Calculated properties

At the DD-r2SCANH level, CaCl2 (Pbca) shows a bandgap difference (lowest direct − fundamental, DD-r2SCANH) of 0.00 eV.
At the DD-r2SCANH with spin-orbit coupling level, Cs₂LiPO₄ (Cmc2₁) shows a bandgap difference (lowest direct − fundamental, DD-r2SCANH) of 0.01 eV.
According to DD-r2SCANH with spin-orbit coupling, BaAu₂SnS₄ (C222₁) has a bandgap difference (lowest direct − fundamental, DD-r2SCANH) of 0.39 eV.
According to DD-r2SCANH with spin-orbit coupling, CsGaCl₄ (I4̄) has a bandgap difference (lowest direct − fundamental, DD-r2SCANH) of 0.00 eV.
At the DD-r2SCANH level, cubic NaClO₃ shows a bandgap difference (lowest direct − fundamental, DD-r2SCANH) of 0.00 eV.
According to DD-r2SCANH with spin-orbit coupling, Sr4Hf3O10 (I4/mmm) has a bandgap difference (lowest direct − fundamental, DD-r2SCANH) of 0.16 eV.
At the DD-r2SCANH with spin-orbit coupling level, otavite (CdCO3) (R-3c) shows a bandgap difference (lowest direct − fundamental, DD-r2SCANH) of 0.84 eV.
According to DD-r2SCANH, Mg4OF6 (P63mc) has a bandgap difference (lowest direct − fundamental, DD-r2SCANH) of 0.02 eV.
According to DD-r2SCANH with spin-orbit coupling, ferroelectric CsH₂PO₄ has a bandgap difference (lowest direct − fundamental, DD-r2SCANH) of 0.08 eV.
According to DD-r2SCANH with spin-orbit coupling, NaLiThN₂ (P3̄m1) has a bandgap difference (lowest direct − fundamental, DD-r2SCANH) of 0.07 eV.
According to DD-r2SCANH with spin-orbit coupling, chalcopyrite LiGaTe₂ has a bandgap difference (lowest direct − fundamental, DD-r2SCANH) of 0.19 eV.
According to DD-r2SCANH with spin-orbit coupling, RbBiF6 (R-3) has a bandgap difference (lowest direct − fundamental, DD-r2SCANH) of 0.22 eV.
At the DD-r2SCANH level, CaMgF₄ (I4₁/a) shows a bandgap difference (lowest direct − fundamental, DD-r2SCANH) of 0.05 eV.
At the DD-r2SCANH level, Ti₂Si₃O₁₀ (Fdd2) shows a bandgap difference (lowest direct − fundamental, DD-r2SCANH) of 0.02 eV.
According to DD-r2SCANH with spin-orbit coupling, Pb₃TeO₆ (C2/m) has a bandgap difference (lowest direct − fundamental, DD-r2SCANH) of 0.14 eV.
At the DD-r2SCANH with spin-orbit coupling level, GaPO₄ (C222₁) shows a bandgap difference (lowest direct − fundamental, DD-r2SCANH) of 0.00 eV.